Calculated properties

monoclinic MnMg₃O₄ [C2/m, No. 12], Ni(Mn), sublattice concentration 1/6 by DFT-PBEsol -> M_tot per cell 3 μ_B, largest on-site spin moment 4.027 μ_B
tetragonal Ni₂FeMn [P4/mmm, No. 123], Cu(Ni), dopant: Cu, 6.25% by DFT-PBE -> M_tot per cell 59.2 μ_B, largest on-site spin moment 3.369 μ_B
hydrophilite (calcium chloride), Te(Cl), sublattice concentration 1/16 by DFT-r2SCAN -> M_tot per cell 1 μ_B, largest on-site spin moment 0.474 μ_B
CaSnSiO5 [C2/c], Ga substituting for Si, 1 in 4 by RPBE -> M_tot per cell 1 μ_B, largest on-site spin moment 0.175 μ_B
rhombohedral ZnSnO₃ (zinc metastannate) [R32, No. 155], Al(Sn), sublattice concentration 1/8 by DFT-PBE (remark: doubtful: the moment doesn't fit the electron count, so bands are partly filled on this k-mesh) -> M_tot per cell 0.890 μ_B, largest on-site spin moment 0.075 μ_B
Li2SnN2 [P-3m1], neutral Sn vacancy, 45-atom cell by DFT-r2SCAN -> M_tot per cell 4 μ_B, largest on-site spin moment 0.389 μ_B
spinel Zn2SnO4 [Fd-3m], neutral Sn vacancy, 28-atom cell by DFT-PBEsol -> M_tot per cell 4.001 μ_B, largest on-site spin moment 0.583 μ_B
high-temperature clinopyroxene CrLiSi₂O₆, Si(Cr)⁰, simulation box of 40 atoms by DFT-PBE -> M_tot per cell 10 μ_B, largest on-site spin moment 2.800 μ_B
double perovskite WCoBa₂O₆, Coᵢ⁰, simulation box of 30 atoms by DFT-PBEsol -> M_tot per cell 8.002 μ_B, largest on-site spin moment 2.419 μ_B
Cd2SSe [P3m1], neutral Cd vacancy (next to 1 S and 3 Se), 32-atom cell by DFT-PBEsol (remark: doubtful) -> M_tot per cell 0.093 μ_B
beta-gallium(II) sulfide, Hg(Ga), dopant: Hg, 25% by rev-vdW-DF2 (remark: doubtful) -> M_tot per cell 0.203 μ_B, largest on-site spin moment 0.096 μ_B
orthorhombic Ga₃InN₄ [Amm2, No. 38], Va(N)⁰ (next to 3 Ga and 1 In), in-plane biaxial strain of -0.5%, (010) orientation (pseudocubic {110}), 32-atom simulation cell by DFT-PBE (remark: doubtful) -> M_tot per cell 0.336 μ_B, largest on-site spin moment 0.037 μ_B
hexagonal zinc selenide, As(Se), +2% biaxial strain in the (0001) plane, 1/18 doping by DFT-HSE06 (remark: doubtful) -> M_tot per cell 1 μ_B
R-phase bismuth ferrite, Va(Fe)⁰, simulation box of 30 atoms by DFT-PBEsol -> M_tot per cell 0.003 μ_B, largest on-site spin moment 3.729 μ_B
CaTi4P6O24 [R-3], neutral Ti interstitial, 35-atom cell by WC -> M_tot per cell 0.010 μ_B, largest on-site spin moment 1.591 μ_B
monoclinic BaCO₃ (barium carbonate) [C2/m, No. 12], B(C), dopant: B, 25% by PBE+D3(BJ) (remark: doubtful) -> M_tot per cell 0.999 μ_B, largest on-site spin moment 0.184 μ_B
triclinic Ga₈Se₇S [P1, No. 1], Va(Ga)⁰ (site 1 of 8), simulation box of 32 atoms by PBE+D3(BJ) (remark: doubtful) -> M_tot per cell 0.320 μ_B, largest on-site spin moment 0.049 μ_B
tetragonal ZnCoTe₂ [P4̄m2, No. 115], Coᵢ⁰, (001)-oriented, in-plane biaxial strain of +3%, supercell size 32 atoms by DFT-PBEsol (remark: doubtful: the moment doesn't fit the electron count, so bands are partly filled on this k-mesh) -> M_tot per cell 2.007 μ_B, largest on-site spin moment 1.686 μ_B
tetragonal Li₃PS₄ (lithium thiophosphate) [I4̄2m, No. 121], Va(Li)⁰ (site 2 of 2), simulation box of 32 atoms by AM05 -> M_tot per cell 0.913 μ_B, largest on-site spin moment 0.065 μ_B
rutile germanium dioxide, Va(Ge)⁰, (001)-oriented, in-plane biaxial strain of -2%, supercell size 24 atoms by SCAN -> M_tot per cell 4 μ_B, largest on-site spin moment 0.528 μ_B
Bi₂Se₃ (bismuth selenide), Sb(Se) (3-fold site) in a sheet, dopant: Sb, 8.33% by PBE+D4 (remark: doubtful) -> M_tot per cell 0.152 μ_B, largest on-site spin moment 0.021 μ_B
InGaAl2O6 [R3], neutral Al vacancy (site 1 of 2), 40-atom cell by DFT-PBEsol -> M_tot per cell 3 μ_B, largest on-site spin moment 0.344 μ_B
CaF2 [Fm-3m], O substituting for F, 1 in 32 by DFT-r2SCAN -> M_tot per cell 1 μ_B, largest on-site spin moment 0.842 μ_B
PbSiC2 [P-4m2], neutral Si vacancy, 32-atom cell by DFT-PBE (remark: doubtful: the moment doesn't fit the electron count, so bands are partly filled on this k-mesh) -> M_tot per cell 3.433 μ_B, largest on-site spin moment 0.206 μ_B